hybrid DFT (HSE06) predicts that Be on Ga's site next to P on N's site in wurtzite GaN [P63mc] (charge 0, spin 1/2, about Cs symmetry, nucleus: N with 1 Be at 1.74 Å and 3 Ga at 1.94 to 1.97 Å, 3.02 Å from the atom with the most spin) has an isotropic hyperfine parameter A_iso of ¹⁴N of 9.72 MHz, a ¹⁴N anisotropic hyperfine constant b (A∥ = a + 2b) of 3.92 MHz, a site spin magnetisation (Voronoi-cell integration) of 0.074 electrons, a spin-up minus spin-down s occupation in the atom's PAW sphere of 0.004 electrons and a spin-up minus spin-down p occupation in the atom's PAW sphere of 0.053 electrons.

PBEsol on HSE06 geometries gives the (O_N–Ge_Al) defect complex in wurtzite aluminium nitride [#186] (charge +1, spin 1/2, about Cs symmetry, nucleus: N with 1 Ge at 1.90 Å and 3 Al at 1.90 to 1.93 Å, 1.9 Å from the atom with the most spin) (remark: this charge is never the stable one) an isotropic hyperfine parameter A_iso of ¹⁴N of 28.7 MHz, a ¹⁴N anisotropic hyperfine constant b (A∥ = a + 2b) of 5.20 MHz, a ¹⁴N nuclear quadrupole coupling constant of 1.74 MHz and a site spin magnetisation (Voronoi-cell integration) of 0.107 electrons.

hybrid DFT (HSE06) gives the (V_B–Si_B) defect complex in h-boron nitride (at the measured lattice, charge -1, spin 1/2, about C1 symmetry, nucleus: N with 3 B at 1.44 to 1.47 Å, 2.44 Å from the atom with the most spin) an isotropic hyperfine parameter A_iso of ¹⁴N of 11.1 MHz, a ¹⁴N anisotropic hyperfine constant b (A∥ = a + 2b) of 1.86 MHz, a ¹⁴N nuclear quadrupole coupling constant of -0.17 MHz, a η_EFG of 0.71, a site spin magnetisation (Voronoi-cell integration) of 0.029 electrons and a spin-up minus spin-down s occupation in the atom's PAW sphere of 0.004 electrons.

DD-PBE0 on HSE06 geometries gives Al on Si's site next to Ti on Si's site in β-Si3N4 [P63/m] (charge 0, spin 1/2, about C1 symmetry, nucleus: N with 3 Si at 1.74 to 1.76 Å, 2.86 Å from the atom with the most spin) an isotropic hyperfine parameter A_iso of ¹⁴N of 5.62 MHz, a ¹⁴N anisotropic hyperfine constant b (A∥ = a + 2b) of 5.30 MHz, a ¹⁴N nuclear quadrupole coupling constant of -1.44 MHz and a site spin magnetisation (Voronoi-cell integration) of 0.092 electrons.

PBEsol on HSE06 geometries predicts that the (C_N–B_Si) defect complex in sinoite (disilicon dinitride oxide) (charge -1, spin 1/2, about C1 symmetry, nucleus: N with 3 Si at 1.72 to 1.73 Å, 2.83 Å from the atom with the most spin) has an isotropic hyperfine parameter A_iso of ¹⁴N of 7.54 MHz, a ¹⁴N anisotropic hyperfine constant b (A∥ = a + 2b) of 1.64 MHz, a ¹⁴N nuclear quadrupole coupling constant of -1.90 MHz and a site spin magnetisation (Voronoi-cell integration) of 0.033 electrons.